Simulation summary

According to r²SCAN+U, a neutral O monovacancy in LiMn2(PO4)2·2H2O (P1) has a change of the net moment by a vacancy of 0.00 μB.
At the r²SCAN+rVV10 level, CuBaGeO (P4/nmm) shows a shear modulus of 39 GPa and a Young's modulus of 102 GPa.